Computed values

[PBE] monoclinic Ca5CdO6 in Cm, no. 8, uniaxial [100] strain of +1.5%, laterally clamped: mean electron mass = 0.43 electron masses
[PBE] hexagonal diamond (C), (0001) plane strained biaxially by +1.6%: mean electron mass = 0.39 electron masses [observed: unstrained C (diamond, Fd-3m): electron mass = 0.386 m_e (single crystal, conductivity, time-resolved cyclotron resonance)]
[PBE] orthorhombic ZrTi3O8 in C222, no. 21, uniaxial [001] strain of +2%: mean electron mass = 0.68 electron masses
[optB88-vdW] trigonal Zr2S3Se in P3m1, no. 156: mean electron mass = 0.56 electron masses
[PBEsol] hexagonal SnC in P63mc, no. 186, shear strain of +4.5% between the [1-100] and [11-20] directions: mean electron mass = 0.08 electron masses
[vdW-DF-C09] tetragonal Ga5P2As3 in I-4m2, no. 119, uniaxial [100] strain of +0.5%: mean electron mass = 0.04 electron masses
[PBE] monoclinic HfZrO4 in Pc, no. 7, at 2.5 gigapascals: mean electron mass = 1.45 electron masses
[r2SCAN+D3(BJ)] Mo4SSeTe6 in Pm, -1% uniaxial strain along [010]: mean electron mass = 0.87 electron masses
[r2SCAN] Pb2TiSnO6 in Pmm2: mean electron mass = 0.63 electron masses
[PBEsol] rhombohedral Zn2ZrSiO6 in R3, no. 146: mean electron mass = 0.39 electron masses
[PBEsol] Cs2S in Pnma: mean electron mass = 0.29 electron masses
[r2SCAN] tetragonal Sr2ZrTiO6 in I4/m, no. 87, uniaxial [110] strain of -0.75% (remark: doubtful): mean electron mass = 0.79 electron masses
[PBE] cubic Li6HgCl8 in Fm-3m, no. 225: mean electron mass = 0.49 electron masses
[PBEsol] trigonal Mg3P2 in P-3m1, no. 164: mean electron mass = 0.33 electron masses
[r2SCAN] rhombohedral In4SiGe3O14 in R-3m, no. 166, uniaxial [1-100] strain of -2%: mean electron mass = 0.22 electron masses
[PBE+D3(BJ)] trigonal WMo3S3Se5 in P3m1, no. 156, (0001) plane strained biaxially by +3%: mean electron mass = 0.66 electron masses
[LDA] rhombohedral YSc2In2N5 in R3m, no. 160: mean electron mass = 0.54 electron masses
[rSCAN] hexagonal Cs3AuSe in P63/mmc, no. 194, lattice fixed to that of Cs3AuS: mean electron mass = 0.58 electron masses
[r2SCAN] cubic GaAl3N4 in P-43m, no. 215: mean electron mass = 0.43 electron masses
[LDA] trigonal HgZn3S4 in P3m1, no. 156, (0001) plane strained biaxially by -1.5%: mean electron mass = 0.10 electron masses
[PBE] rhombohedral MgHgZn3Te5 in R3m, no. 160: mean electron mass = 0.05 electron masses
[LDA] half-Heusler ScPtSb: mean electron mass = 0.11 electron masses
[r2SCAN] CdMnO3 in I4/mcm (remark: doubtful): mean electron mass = 0.46 electron masses
[r2SCAN+D3(BJ)] monoclinic Mg3CdZn4O8 in Pm, no. 6, shear strain of +4.5% between the [001] and [010] directions: mean electron mass = 0.25 electron masses